## ThPbI$_{6}$ [#163]
r2SCAN+rVV10 results
theoretical density: 5.62 g/cc
energy relative to competing phases: 39 meV per atom
cohesive energy: 3.38 eV/atom

## AcSi2 [P6/mmm]
PBE results
theoretical density: 6.62 g/cc
energy relative to competing phases: 29 meV per atom
cohesive energy: 4.80 eV/atom
Fermi-level density of states: 0.72 per eV per atom